Simulation summary

OH-terminated α-cristobalite SiO2(101) with 4.9 single Si-OH groups per nm², band of the antisymmetric deformation of CH3 bonded to C (2 modes per cell) at the reacting site after the step Hf-O-H* + ZnEt2 → Hf-O-ZnEt* + C2H6 (earlier: HfCl4 binds at O-H and loses Cl as HCl, then H2O replaces the grafted group's Cl with OH, releasing HCl (three times)), supercell cross-section 1.6 nm² | r2SCAN+rVV10 (remark: such values missed their lab check in r2SCAN+rVV10; the product may have lower forms) | intensity-weighted mean harmonic frequency: 1490 1/cm | harmonic frequency ω of the deuterated analog (D for H): 1073 1/cm